Calculated properties

| Formula | System | Functional | Remark | Result |
|---|---|---|---|---|
| bilayer of GaSe-type Ga2SSe (S-Ga-Ga-Se from the bottom) on SnS2 sliding from AbC AbbA to AbC BccB stacking | stacking written from the bottom layer up, anion sites capitalized, lattice mismatch fully accommodated by strain | DFT-LDA | not checked against measurements | peak interlayer shear stress (out of AbC AbbA stacking) 407 MPa |
| antiparallel vdW heterojunction of 1L MgBr2 on 1L SnSe2 during interlayer slip from AbC-AcB to AbC-BaC | stacking written from the bottom layer up, anion sites capitalized, lattice mismatch fully accommodated by strain | DFT-LDA | not checked against measurements | peak interlayer shear stress out of AbC AcB stacking 244 MPa |